Calculated properties

ordered Sn0.5Ge0.25Si0.25 [P3m1, trigonal], neutral Ge vacancy (next to 4 Sn), 32-atom simulation cell | PBE | average DOS within approximately ±0.4 eV of the Fermi level: 0.262 states/eV per atom
lutetium aluminum gallium boride Lu2AlGaB8 [Amm2, orthorhombic], neutral antisite Ga on the Lu sublattice, 24-atom simulation cell | PBEsol | average DOS within approximately ±0.4 eV of the Fermi level: 0.159 states/eV per atom
hafnium tantalum niobium nitride HfTaNb2N4 [P3m1, trigonal] | PBE | average DOS within approximately ±0.4 eV of the Fermi level: 0.237 states/eV per atom
cesium cadmium arsenide CsCd4As3 [R-3m, rhombohedral] | PBEsol | average DOS within approximately ±0.4 eV of the Fermi level: 0.096 states/eV per atom
PtIrGeSi [Pm, monoclinic], Al atom occupying a Si lattice site (next to 2 Ge, 2 Ir and 4 Pt), 25% Al substitution | PBE | average DOS within approximately ±0.4 eV of the Fermi level: 0.235 states/eV per atom
Zr5CN4 [R-3m] | PBEsol | average DOS within approximately ±0.4 eV of the Fermi level: 0.298 states/eV per atom
tetragonal WSi2 [I4/mmm, tetragonal], Mo atom occupying a W lattice site, 1 out of 9 | PBE | average DOS within approximately ±0.4 eV of the Fermi level: 0.134 states/eV per atom
Si2CGe [Pmm2, orthorhombic] | TPSS | average DOS within approximately ±0.4 eV of the Fermi level: 0.098 states/eV per atom
Pd2Pt2GeSi3 [Pm, monoclinic], Au atom occupying a Pt lattice site (next to 3 Ge, 4 Pd and 3 Si), 25% Au substitution | PBEsol | average DOS within approximately ±0.4 eV of the Fermi level: 0.299 states/eV per atom
intermetallic Ag11CuSn4 [Pmm2, orthorhombic] | PBE | average DOS within approximately ±0.4 eV of the Fermi level: 0.256 states/eV per atom
V2AlC MAX phase [P63/mmc], neutral Al vacancy, 32-atom cell | PBEsol | average DOS within approximately ±0.4 eV of the Fermi level: 0.626 states/eV per atom
Mo6InAs [Pm-3], Hg substituting for In, 1 in 4 | r2SCAN+SOC | average DOS within approximately ±0.4 eV of the Fermi level: 0.504 states/eV per atom
MoTaS3Se [P3m1, trigonal], I atom occupying a S lattice site (site 1 of 3), 1 out of 12 | r2SCAN+D3(BJ) | average DOS within approximately ±0.4 eV of the Fermi level: 0.223 states/eV per atom
cesium oxide CsO2 [I4/mmm, tetragonal], F atom occupying an O lattice site, biaxial ε_∥ = -2% on (001), doping level 1/16 | r2SCAN | average DOS within approximately ±0.4 eV of the Fermi level: 1.312 states/eV per atom
intermetallic Sn3Ag4In5 [Cm, monoclinic] | PBEsol | average DOS within approximately ±0.4 eV of the Fermi level: 0.380 states/eV per atom
In2AlGaSn8P4 [P-6m2] | LAK | average DOS within approximately ±0.4 eV of the Fermi level: 0.400 states/eV per atom